Computed values

Calculations on ScNbMnFe (space group P4₂/mmc, no. 131) ((001) plane strained biaxially by +4.5%) with PBEsol yield a strain perpendicular to the (001) plane of -2.728 %.
Calculations on Nb₄VRh₅ (space group P4/mmm, no. 123) ((001) plane strained biaxially by -1.5%) with r²SCAN yield a strain perpendicular to the (001) plane of 1.354 %.
Calculations on Nb₃Au₂ (space group I4/mmm, no. 139) ((001) plane strained biaxially by -0.5%) with r²SCAN yield a strain perpendicular to the (001) plane of 0.496 %.
With r²SCAN, we obtain for YbScRh₂Te₂ (space group P-4m2, no. 115) ((001) plane strained biaxially by +0.5%) a strain perpendicular to the (001) plane of -0.393 %.